DFT results

At the DFT (r2SCAN) level, CoMoRu2 in P4/mmm, tetragonal (remark: With all its spins parallel, the crystal lies 10 meV per spin above this order in r2SCAN, which is far less than in the model. So its spins don't follow the model, and none of these values can be relied on) shows an average spin moment per Co atom including induced moments of 0.73 Bohr magnetons.

According to r2SCAN+U, ilmenite-type MnSnO3 in R-3 has a conduction-band effective mass of 0.30 m_0.

According to DFT (r2SCAN), Am6NiS14Si2 in P3, trigonal has a formation energy per atom of -1.56 eV/atom.

At the r2SCAN+U level, CaMn4O6 in P2_1, monoclinic shows a mean atomic volume of 11.2 Å³/atom.

According to DFT (r2SCAN), CoFe4Ta in F-43m, cubic has a magnetization M of 1.66 μB/atom.

At the r2SCAN+SOC level, KAcTe2 in R-3m shows a valence-band split-off energy of 0.86 eV, a valence-band spin splitting of 0.00 meV, a linear spin-splitting coefficient for holes of 0.00 eV Å, a spin splitting ΔCB of 0.00 meV and a conduction band spin splitting parameter αc of 0.00 eV Å.

At the DFT (r2SCAN) level, Au4La2Rh3 in Fmmm, orthorhombic shows a volume magnetization μ0M of 0.089 T and a DOS spin polarization at EF of -37 %.

According to r2SCAN+rVV10, K3Cd2Cl7 in I4/mmm has an effective mass of conduction electrons within the a–b plane of 0.36 m_0 and an electron effective mass along [001] of 1.9 m_0.

At the DFT (r2SCAN) level, CoRuSi in P4/nmm, tetragonal shows a volume dependence of the magnetic moment, ∂ln m/∂ln V of 2.45 and a bulk modulus of 226 GPa.

At the DFT (r2SCAN) level, the 99Ru Mössbauer spectrum of La3Ru2Sn2 in Immm, orthorhombic shows an isomeric shift of ruthenium referred to Ru metal of -0.05 mm/s, a Mössbauer quadrupole coupling of ruthenium of 1.16 mm/s, a zz component of the Ru electric-field-gradient tensor in its principal axis system of 15.0 ×10²¹ V/m² and an asymmetry parameter of the electric field gradient at Ru of 0.41.

According to DFT (r2SCAN), Br2H12Sr7 in P-6, hexagonal has a conduction-band effective mass of 3.10 m_0.

According to DFT (r2SCAN), Mg3NiRh2Zn3 in P-62m, hexagonal has a Ni quadrupolar coupling constant CQ (absolute value) of 2.01 MHz, a highest-frequency Ni NQR line of 1.01 MHz, a zz component of the Rh electric-field-gradient tensor in its principal axis system of -6.26 ×10²¹ V/m², an asymmetry parameter of the electric field gradient at Rh of 0.00, a zz component of the Zn electric-field-gradient tensor in its principal axis system of 4.40 ×10²¹ V/m² and an asymmetry parameter of the electric field gradient at Zn of 0.57.